Simulation summary

Formula  Space group  Method  Result
Pd4Au3  C2/m  r²SCAN  average interband ε₂ between 800 and 2500 nm 40
CuGaRhO4  Imma  HSE06  calculated bandgap 1.6 eV
MoSi2-type Au2Al  -  r²SCAN  stiffness coefficient c11 163 GPa; stiffness coefficient c12 139 GPa; stiffness coefficient c13 136 GPa; stiffness coefficient c33 213 GPa; stiffness coefficient c44 47.9 GPa; stiffness coefficient c66 32.5 GPa
K2CeMgSe4  P2/m  r2SCAN+rVV10  mean Bader charge on potassium atoms 0.79 e; mean Bader charge on cerium atoms 1.87 e; mean Bader charge on magnesium atoms 1.69 e; mean Bader charge on selenium atoms -1.28 e
Mg7Al13  P-3m1  r²SCAN  intensity reflection coefficient at 450 nm 85 %; intensity reflection coefficient at 550 nm 85 %; intensity reflection coefficient at 633 nm 85 %; intensity reflection coefficient at 650 nm 85 %
La2CeNpN4  P2/m  r²SCAN  heat of formation -1.6 eV/atom
Nb2VSn  Ama2  r²SCAN  atomic volume 18 Å^3/atom
Li3Pb2NpSe6  C2/m  r2SCAN+rVV10  magnitude of the spin contribution to the neptunium magnetic moment in the presence of SOC 2.84 μ_B
RbCl5  Cm  r2SCAN+rVV10  electron occupation of the 4p subshell per rubidium atom 6.0; occupied Rb 4p band centre relative to the VBM -9.06 eV; electron occupation of the 3p subshell per chlorine atom 5.1; occupied Cl 3p band centre relative to the VBM -2.16 eV
Ca6Pd3Cu  P2_1/m  r²SCAN  average volume of calcium atoms by Bader partitioning 17.6 Å^3; average volume of palladium atoms by Bader partitioning 43.8 Å^3; average volume of copper atoms by Bader partitioning 36.1 Å^3
Sc4IrTe  Pnma  r²SCAN  electric field gradient (EFG) Vzz at tellurium nuclei -7.04 ×10²¹ V/m²; Te-site field-gradient asymmetry parameter 0.78
CuFeF6  R-3  r2SCAN+U shifted to the HSE06 gap  direct absorption onset at α = 1 μm⁻¹ 3.22 eV; calculated offset of the absorption onset above the band gap 0.16 eV; direct absorption onset at α = 10 μm⁻¹ 3.27 eV; linear absorption coefficient (direct transitions, 589 nm) 0.00 per μm; ideal PCE at 0.5 μm absorber thickness (direct transitions only) 2.6 %